r2SCAN+rVV10//rev-vdW-DF2 run on dissociation of adsorbed AlH(CH3)2Cl into adsorbed AlH(CH3)Cl and CH3 on the Al-terminated Ni2Al3(10-11) surface (remark: the same calculation in rev-vdW-DF2 missed its lab check) finished: E_a from the adsorbed reactant = 0.27 eV
rev-vdW-DF2 run on reaction Ni(tmeda)Cl2* → NiCl2* + tmeda* on Al/Ni-terminated NiAl(110) precovered with 5.5 C2H5 per nm², 1.64 nm² cell, tmeda: tetramethylethylenediamine (remark: this method missed its lab check on clean surfaces' barriers; the layer has a lower arrangement that the search missed; the search may have missed a lower arrangement of the layer; DFT didn't follow the whole path) finished: E_a from the adsorbed reactant = 0.71 eV